Computed values

According to PET-OMat-S (machine-learned potential), Na₂SnI₄ (space group Cmmm, No. 65) has a formation energy of -1.08 eV per atom.

According to MS2, CuAl₃P₂Se₂ (space group P4̄m2, No. 115) (remark: doubtful: it includes the strain energy of another functional's geometry) has a formation energy of -0.70 eV per atom.

At the r2SCAN level, TaTi₃C₂Ge₂ (space group Pmm2, No. 25) shows a formation energy of -0.40 eV per atom.

According to r2SCAN, CoIr₂Si₄ (space group C2/m, No. 12) has a formation energy of -0.46 eV per atom.

At the BEEF-vdW level, Hf₅Ni₃ (space group P4/mmm, No. 123) shows a formation energy of -0.34 eV per atom.

At the BLYP level, InGeP (space group R3m, No. 160) (remark: doubtful: it includes the strain energy of another functional's geometry) shows a formation energy of 0.08 eV per atom.

According to HSE06, Ta₅Co₄Mo (space group P4/mmm, No. 123) has a formation energy of 0.19 eV per atom.

At the r2SCAN+rVV10 level, NbWTe₄ (space group Cm, No. 8) shows a formation energy of -0.30 eV per atom.

At the AM05 level, VGe2 (space group P6222) (remark: doubtful: it includes the strain energy of another functional's geometry) shows a formation energy of -0.29 eV per atom.

At the r2SCAN level, CuIn₃Sb₂S₂ (space group P4̄m2, No. 115) shows a formation energy of -0.35 eV per atom.

At the r2SCAN+rVV10+SOC level, MgIr₂Al₂ (space group Pmmn, No. 59) shows a formation energy of -0.62 eV per atom.

According to optB88-vdW, Ti3Ru2Ga3 (space group P-62m) (remark: doubtful: it includes the strain energy of another functional's geometry) has a formation energy of -0.47 eV per atom.

At the MACE-MPA-0 (machine-learned potential) level, ZrGe2SiO8 (space group Cmmm) shows a formation energy of -2.36 eV per atom.

According to r2SCAN, Ca₂Pd₂Ag (space group C2/c, No. 15) has a formation energy of -0.60 eV per atom.

At the PBEsol level, La₂MnIr₃As₄ (space group P4̄m2, No. 115) shows a formation energy of -0.79 eV per atom.

According to PBEsol, Fe3Pd (space group P2/m) has a formation energy of 0.08 eV per atom.

At the r2SCAN level, Ti₂Co₄GaAl (space group I4̄m2, No. 119) (remark: doubtful) shows a formation energy of -0.47 eV per atom.

At the MACE-MPA-0 (machine-learned potential) level, Ti₃IrCo₂ (space group P3̄m1, No. 164) shows a formation energy of -0.56 eV per atom.

At the MACE-MPA-0 (machine-learned potential) level, ZrTiS₄ (space group C2/m, No. 12) shows a formation energy of -1.26 eV per atom.

At the PBEsol level, AuCu₂Al (space group P4/mmm, No. 123) shows a formation energy of -0.25 eV per atom.

At the LDA level, Ba₃Ga₂Ge₂ (space group Immm, No. 71) (remark: doubtful: it includes the strain energy of another functional's geometry) shows a formation energy of -0.67 eV per atom.

At the PBEsol level, CsLaPbF₆ (space group P31c, No. 159) (P3 order with 100% unlike pairs) shows a formation energy of -3.23 eV per atom.

At the r2SCAN level, Cr2In2C (space group P63/mmc) (remark: doubtful: it includes the strain energy of another functional's geometry) shows a formation energy of 0.12 eV per atom.

According to SevenNet-0 (machine-learned potential), CaCu6As2 (space group P4/mmm) has a formation energy of -0.21 eV per atom.

According to HSE06, Mg₂NiCd (space group Fm3̄m, No. 225) has a formation energy of -0.07 eV per atom.

According to PBEsol, Fe₂Co₂Pt₅Au₃ (space group Cm, No. 8) has a formation energy of -0.01 eV per atom.

At the PBEsol level, Fe₃Rh₂ (space group P4/mmm, No. 123) shows a formation energy of 0.03 eV per atom.

At the LDA level, Fe₃Pt₂PdNi₂ (space group Pmmm, No. 47) (remark: doubtful: it includes the strain energy of another functional's geometry) shows a formation energy of -0.11 eV per atom.

At the LDA level, Ga4Al3As7 (space group R3) (remark: doubtful: it includes the strain energy of another functional's geometry) shows a formation energy of -0.38 eV per atom.

According to PBEsol, La₃Rh₄Sn₄ (space group Immm, No. 71) has a formation energy of -0.73 eV per atom.

At the HSE06 level, Cd7ZnS6Se2 (space group P3m1) shows a formation energy of -0.76 eV per atom.

At the PBEsol level, Sc2Se3 (space group R-3) shows a formation energy of -1.70 eV per atom.